When a C atom (bonded to 2 C and N, and to Ir of the surface) of intact adsorbed aniline on bare Ir(111) (coverage 0.98 per nm²) is calculated with PBEsol ΔSCF on r2SCAN+rVV10 geometries (remark: its lab check passed, but had no case like this), the core-level C 1s binding energy (from the Fermi level, calibrated to one measured line) is 285.87 eV.
We ran rev-vdW-DF2 with spin-orbit coupling on a parallel bilayer of boron phosphide on MoS2 in AbA Ca stacking (stacking order: bottom → top, anions: uppercase, in-plane lattices: strained to match) (remark: not checked against measurements) and found that its valence band maximum relative to the vacuum above (at K) is -5.295 eV, its share of the valence band maximum on layer 1 from the bottom is 8 %, its share of the valence band maximum on layer 2 from the bottom is 92 %, its conduction band minimum relative to the vacuum above (at K) is -4.366 eV, its share of the conduction band minimum on layer 1 from the bottom is 11 % and its share of the conduction band minimum on layer 2 from the bottom is 89 %.
When F at an interstitial site in low-density amorphous InGaZnO$_4$, ρ = 4.75 g cm⁻³ (fluoride site in the -1 state, F bound to 2 Zn (1.94, 2.05 Å), E$_F$ at the CB edge, ref. ½F$_2$) is calculated with HSE06 (remark: a learned potential made the glass; not checked against measurements; one site in one model), the formation energy (charge -1) is -3.12 eV.
We ran transition-state theory on r2SCAN+rVV10 on the reaction O-H* + SiHMe(OEt)2 → O-SiHMe(OEt)* + EtOH (first ligand exchange) on amorphous SiO2 with 4.1 OH per nm² (1.45 nm² cell) (remark: this method missed its lab check on barriers; one patch of a glass that a learned potential made) and found that its log10 of the rate constant of crossing the barrier in s⁻¹ (from the adsorbed state, 100 °C) is -2.2, its log10 of the rate constant of crossing the barrier in s⁻¹ (from the adsorbed state, 200 °C) is 0.9, its log10 of the rate constant of crossing the barrier in s⁻¹ (from the adsorbed state, 300 °C) is 3.0 and its log10 of the rate constant of crossing the barrier in s⁻¹ (from the adsorbed state, 400 °C) is 4.4.
We ran r2SCAN+rVV10 on the reaction Ti* + SiF4(g) → [1 Si in Ti's place]* + TiF4(g) at a top Ti atom (originally bonded to 5 O) on pristine rutile TiO$_2$(110) (1.15 nm² surface cell) (remark: not checked against measurements; sensitive to the slab's thickness) and found that its reaction energy of the conversion is 1.15 eV.
We ran r2SCAN+rVV10 on a shorted capacitor of tetragonal (P4mm) BaTiO3 (001) between SrO-ended SrRuO3(001) electrodes (17 cation planes thick, ending in TiO2, at -2.2% biaxial strain, cubic perovskite SrRuO3 strained to fit the film, abrupt single-domain model, planes counted from the interface that the polarization points away from) (remark: not checked against measurements) and found that its out-of-plane polar cation-anion offset in cation plane 7 is 0.16 Å, its out-of-plane polar cation-anion offset in cation plane 8 is 0.14 Å, its out-of-plane polar cation-anion offset in cation plane 9 is 0.16 Å, its out-of-plane polar cation-anion offset in cation plane 10 is 0.14 Å, its out-of-plane polar cation-anion offset in cation plane 11 is 0.16 Å and its out-of-plane polar cation-anion offset in cation plane 12 is 0.14 Å.
When the nitrogen vacancy in AlN (spin magnetic moments of 0 and 1 μB in charge states +3 and +2, respectively) is calculated with HISS (remark: this method missed its lab check), the transition level above valence band (+3/+2) is 1.33 eV and the transition level below conduction band (+3/+2) is 5.28 eV.
When one impact of a neutral 5 eV H atom on F-passivated 2×1 Si(100) surface with each dimer atom capped by a single F (incident along the normal, on a line that passes 1.31 Å from Si 2.5 Å below the top and 0.63 Å from Si 3.9 Å below the top, slab at 0 K, depths below the host's highest atom, negative above it) is calculated with r2SCAN molecular dynamics (remark: one trajectory, not a mean), the depth of the projectile (at 0.3 fs) is -3.48 Å, the depth of the projectile (at 2.3 fs) is -2.85 Å, the depth of the projectile (at 4.4 fs) is -2.22 Å, the depth of the projectile (at 6.4 fs) is -1.59 Å, the depth of the projectile (at 8.5 fs) is -0.96 Å and the depth of the projectile (at 10.5 fs) is -0.33 Å.
We ran HSE06 ΔSCF on r2SCAN geometries on an O atom (neighbours Ga at 1.85 Å (which has 5 O), In at 2.08 Å (6 O), In at 2.13 Å (6 O)) in amorphous oxide with a metal composition of In:Ga:Zn = 2:1:1 (melt-quench model no. 2, without defects) (remark: not checked against measurements; a learned potential made the glass) and found that its core-level O 1s binding-energy shift (relative to its element's mean in the defect-free film) is -0.75 eV.
We ran r2SCAN+rVV10//rev-vdW-DF2 on the reaction AlH(acac)* → Al(acac)* + H* on Al/Sc-terminated Al3Sc(111) (acac: acetylacetonate) (remark: the same calculation in rev-vdW-DF2 missed its lab check) and found that its activation barrier from the adsorbed reactant is 0.32 eV.
When [Mn(H$_2$O)$_6$]²⁺ + C$_2$O$_4$²⁻ = [Mn(C$_2$O$_4$)(H$_2$O)$_4$] + 2 H$_2$O (aqueous) (ligand, in any protonation state: oxalate) is calculated with ωB97M-V/SMD//B3LYP-D4 with no outer waters (remark: this method missed its lab check; the method's mean absolute error on like measurements is 8.1 log units), the log10 of the binding constant at 25 °C is 13.2 and the standard Gibbs energy of reaction at 25 °C is -75.2 kJ/mol.
We ran B3LYP-D4/C-PCM with no outer waters on aqueous [Co(C3H2O4)(H2O)4] (octahedral, quartet, ligand bound by 2 carboxyl O; ligand, in any protonation state: malonate) and found that its highest harmonic wavenumber is 3832 cm-1.
When CsCl-type RhAl with a Σ3 (22$\bar{1}$)/(001)[1$\bar{1}$0] asymmetric tilt grain boundary is calculated with RPBE (remark: not checked against measurements), the work of separation is 2.94 J/m².
When the reaction AlCpI* → AlI* + (Cp)* on Al/Co-terminated CoAl(110) is calculated with optB88-vdW//rev-vdW-DF2 (remark: this method puts whole depositions too far uphill), the reaction energy (each species adsorbed separately) is 0.18 eV.
We ran r2SCAN+rVV10 on layered hexagonal (held flat) AlN with Mg on 25% of the cation sites and Ta on 12.5% of the cation sites (clamped to the wurtzite phase's (0001) plane at +1% biaxial strain, one quasi-random Al30Mg12Ta6N48 cell) (remark: the same calculation in HSE06 missed its lab check) and found that its calculated band gap (counting any defect levels) is 0.94 eV.
When the Ag-O pair (Ag on Cu's site and interstitial O) in Cu (Fm-3m) (108-site supercell) is calculated with PBEsol on rescaled r2SCAN geometries (remark: not checked against measurements), the binding energy (of the most stable configuration found, positive if they attract) is 0.119 eV.
When the reaction Ru(chd)(CO)3* → Ru(chd)(CO)2* + CO* on Ru(0001) precovered with 1.3 chd per nm² (1.59 nm² cell, chd: 1,3-cyclohexadiene) is calculated with RPBE//rev-vdW-DF2 (remark: the search may have missed a lower arrangement of the layer), the activation barrier from the adsorbed reactant is 0.22 eV, the energy of the transition state relative to the gas-phase reactant is -0.63 eV and the energy of the transition state less that on the clean surface, both relative to the gas is 0.43 eV.
We ran ωB97M-V//r2SCAN+rVV10 on the reaction Ru(tmm)(CO)3 → Ru(tmm)(CO)2* + CO (Ru(tmm)(CO)3 = tricarbonyl(trimethylenemethane)ruthenium) on (0001) face of 4H-SiC with a single OH on every outermost silicon (0.98 nm² supercell) (remark: not checked against measurements; on the hexagonally stacked one of this polytype's two terraces) and found that its reaction energy (from the separated reactants to the separated products) is 0.81 eV.
We ran harmonic transition-state theory on RPBE//rev-vdW-DF2 on the PtSi(011) surface step from NH$_3$* + F* to NH$_2$* + HF* (terminating layer Si, crystal axes b < a < c) (remark: the saddle is mainly another motion than the bond's breaking) and found that its log10 of the forward rate constant in s⁻¹ (200 °C, per site at unit coverages) is -1.3, its log10 of the forward rate constant in s⁻¹ (300 °C, per site at unit coverages) is 1.2, its log10 of the forward rate constant in s⁻¹ (400 °C, per site at unit coverages) is 2.9 and its log10 of the backward rate constant in s⁻¹ (300 °C, per site at unit coverages) is 11.5.
When Ru_6 on clean TiN(100) (minimum-energy piled-up or vertical arrangement) is calculated with r2SCAN+rVV10, the shortest Ru-Ru distance within the cluster is 2.45 Å, the shortest distance to a surface N atom is 1.97 Å, the net Bader charge on the cluster is -1.16 e, the net Hirshfeld spin moment on the cluster is 4.0 μB and the adhesion energy against the free cluster frozen in this shape (positive if bound) is 12.81 eV.
We ran B2GP-PLYP-D3(BJ)//ωB97X-D3(BJ) on the gas-phase dissociative electron attachment e⁻ + Mo(CO)3(PMe3) → Mo(CO)3⁻ + PMe3 (remark: not checked against measurements) and found that its thermochemical threshold energy at 0 K is 0.67 eV.
When the aqueous oxidation of the Si-H bond of Si(AsH2)(SiH3)(OH)-H (a cluster model of silicon with arsenic) by H2O2 (3 additional explicit water molecules, 1 M etchant, stepwise oxidation) is calculated with PBE0-D3(BJ)/SMD//B3LYP-D4 (remark: this method missed its lab check), the Gibbs energy of the reactant complex relative to the separated reactants (25 °C) is 14.6 kJ/mol, the Gibbs energy of the intermediate relative to the separated reactants (adduct, 25 °C) is 66.6 kJ/mol, the Gibbs energy of the second transition state relative to the separated reactants (H-O forms, Si-H breaks, O-O breaks and H transfer, 25 °C) is 105.5 kJ/mol and the Gibbs energy of the product complex relative to the separated reactants (25 °C) is -421.5 kJ/mol.
We ran CCSD(T) with measured sublimation enthalpies and rev-vdW-DF2's formation energy of the solid on the reaction TiCpCl3(g) + 21/4 SiH3Cl(g) → TiSi2(s) + CpH(g) + 7/4 SiHCl3(g) + 3/2 SiCl2(g) + 13/2 H2(g) and found that its reaction enthalpy at 298 K is 2.02 eV.
When Ce on Hf's site in HfO2 (Pca21) (in the growth that favours it most, with chemical potentials relative to the elements of -5.24 eV for Ce and -5.42 eV for Hf) is calculated with r2SCAN with HSE06 band edges (remark: not checked against measurements), the formation energy with Fermi level at valence band top (charge 0) is 0.77 eV, the formation energy with Fermi level at valence band top (charge -1) is 4.46 eV, the formation energy with Fermi level at valence band top (charge -2) is 10.16 eV and the formation energy with Fermi level in mid gap is 0.77 eV.
We ran HSE06 on an N vacancy near the SiO$_2$/polar-GaN interfaces (5.9 Å deep in GaN from interface 2, the N-polar (000$\bar{1}$) face of GaN in contact with SiO$_2$, 4-fold Ga coordinated) (remark: one site in one model; a metastable level; this method missed its lab check) and found that its transition level above valence band of GaN (+2/+1) is 0.40 eV, its transition level below conduction band of GaN (+2/+1) is 2.82 eV, its transition level above valence band of amorphous SiO2 (+2/+1) is 1.47 eV and its transition level below conduction band of amorphous SiO2 (+2/+1) is 6.00 eV.
We ran r2SCAN+rVV10 on HCl-modified wurtzite ZnO(10$\bar{1}$0) (4.5 molecules/nm² adsorbed on the clean surface) (1.34 nm² surface cell) and found that its highest occupied level of the slab (relative to vacuum) is -7.09 eV and its lowest unoccupied level of the slab (relative to vacuum) is -5.73 eV.
We ran scalar-relativistic CCSD(T) on an isolated pair of neutral Ge and Tl atoms (lowest electronic state found, classical scattering by the repulsive part of the potential, by centre-of-mass energy) (remark: not checked against measurements) and found that its momentum-transfer cross section (at 100 eV) is 4.87 Å² and its momentum-transfer cross section (at 300 eV) is 3.19 Å².
We ran r2SCAN+rVV10 on polar orthorhombic (Pca21) ZrO$_2$ with La on 12.5% of the cation sites and Ta on 12.5% of the cation sites (stress-free, single Zr$_{24}$La$_4$Ta$_4$O$_{64}$ special quasirandom structure, collective polarization reversal through the nonpolar tetragonal intermediate) (remark: not checked against measurements; the polar phase is strongly distorted) and found that its switching barrier is 20.1 meV per formula unit, its energy of the reversed state relative to the start, with the dopants left in place is -0.9 meV per formula unit and its spontaneous polarization (half the charge switched along c) is 38.3 μC/cm².
When polar orthorhombic (Pca21) ZrO2 with Mg on 3.12% of the cation sites and compensating vacancies on 1.56% of the O sites ((111) film at +3% biaxial strain, one quasi-random Zr31MgO63 cell, lowest unconstrained path found for polarization reversal in 32 formula units) is calculated with r2SCAN+rVV10 (remark: the polar phase is strongly distorted), the volume per cation site (at the transition state) is 34.86 Å³ and the calculated band gap (at the transition state) is 4.15 eV.
When the gas-phase dissociation AsH(iPr) → AsH + iPr is calculated with ωB97M-V//ωB97X-D3(BJ) (remark: not checked against measurements), the bond dissociation energy at 0 K is 2.29 eV.
We ran RPBE on the Ti adatom on Al-terminated D022 Al3Ti(110) (ideal cut, lowest-energy termination) (remark: not checked against measurements; its lowest form is Ti on Al's site plus Al adatom; uses lower magnetic states in which it wasn't relaxed) and found that its effective formation energy (against the bulk, stoichiometric crystal at 300 °C) is 1.37 eV.
When F on O's site in wurtzite BeO (P63mc) is calculated with r2SCAN with HSE06 band edges (remark: the carriers may be the host's own; a further charge may be stable; this method missed its lab check), the highest stable charge is 1 e and the lowest stable charge is -1 e.